Formula	Space group	Functional	Result
IrGaLaO6	P-31c, trigonal	r2SCAN	field gradient Vzz (La) -9.30 ×10²¹ V/m²; field gradient's asymmetry (La) 0.06; quadrupole coupling size (La) 46.3 MHz; highest NQR line (La) 9.93 MHz; field gradient Vzz (Ga) 1.28 ×10²¹ V/m²; field gradient's asymmetry (Ga) 0.14
Rb2CsSb2Cl9	P-3m1, trigonal	r2SCAN+rVV10	field gradient Vzz (Cs) 0.75 ×10²¹ V/m²; field gradient's asymmetry (Cs) 0.00; quadrupole coupling size (Cs) 0.062 MHz; highest NQR line (Cs) 0.013 MHz; field gradient Vzz (Rb) -0.21 ×10²¹ V/m²; field gradient's asymmetry (Rb) 0.00